{"formula": "α-cristobalite SiO2(101) with 4.9 single silanols per nm²", "case": "F atom (in C2F3O2; bonded to C; one of 3 alike) of the adsorbed product of the step OH* + CF3COOH → O2CCF3* + H2O, coverage 0.61 per nm²", "xc": "PBEsol ΔSCF on r2SCAN+rVV10 geometries", "remark": "its lab check passed, but had no case like this; the product may have lower forms", "BE(F 1s) relative to E_vac of the surface prior to adsorption (single-line experimental calibration) [eV]": 694.02}
{"formula": "amorphous Al2O3 with 7.2 F per nm²", "case": "F atom (bonded to H, and to Al of the surface; donating an H bond to F) of intact adsorbed HF, coverage 0.90 per nm²", "xc": "HSE06 ΔSCF on r2SCAN+rVV10 geometries", "remark": "its lab check passed, but had no case like this; one small patch, and a learned potential made the glass; the surface is metastable, as it has a lower form; at best metastable, as a reacted form is lower; a bond of the surface opens", "BE(F 1s) relative to E_vac of the surface prior to adsorption (single-line experimental calibration) [eV]": 694.18}